Computed values

DFT (r2SCAN) run on m-HfO2, complex of the O self-interstitial and a H interstitial defect, defect charge of -1 finished: Bader charge of O (one atom 0.5 Å from the defect's centre) = -1.30 e, Bader charge of O (mean over 2 atoms 2.2 Å from the defect's centre) = -1.33 e, Bader charge of O (one atom 2.3 Å from the defect's centre) = -1.27 e, Bader charge of Hf (mean over 3 atoms 2.4 Å from the defect's centre) = 2.65 e, Bader charge of O (one atom 2.4 Å from the defect's centre) = -1.37 e, Bader charge of O (one atom 2.6 Å from the defect's centre) = -1.35 e
r²SCAN on r²SCAN+rVV10 geometries run on am-SiO2 with a surface OH concentration of 4.1 per nm², surface O atom (bonded to Si, and to Hf of the adsorbate; 0.6 Å below the adsorbate-free surface's top heavy atom) beside the adsorbed product of the step O-H* + O-Hf(OMe)3* → (O)2Hf(OMe)2* + MeOH (earlier: Hf(OMe)4 monomer binds at O-H and loses OMe as MeOH), adsorbed at a surface density of 0.69 × 10¹⁴ per cm² (remark: one small patch, and a learned potential made the glass; the surface is metastable, as it has a lower form; the product may have lower forms) finished: Bader charge of O (ground state) = -1.46 e, Bader charge of O (with the core hole, counting its charge) = -0.82 e
r²SCAN on r²SCAN+rVV10 geometries run on hydroxylated α-Al2O3(0001) termination with 15.3 μ-OH/nm², O atom (in C2H6AlO3; bonded to C and O; accepting an H bond from O) of the adsorbed product of the step O-AlMe2* + O3 → O-AlMe(OOOMe)* (earlier: AlMe3 monomer binds at O-H and loses Me as CH4), adsorbed at a surface density of 0.73 × 10¹⁴ per cm² (remark: the product may have lower forms; less sure, as electrons probably drifted into a level that the hole pulls down) finished: Bader charge of O (with the core hole, counting its charge) = -0.38 e, adsorbate's gain of Bader electrons with the core hole (which overstates the charge transfer) = 0.12